| crystal | space group | theory | remark | magnetic moment per atom [μ_B/atom] |
|---|---|---|---|---|
| As2TeO8 | C2/m | vdW-DF3-opt2 | - | 0.00 |
| Nd4O5Se | P-3m1 | r²SCAN+rVV10 | 4f moments left out | 0.00 |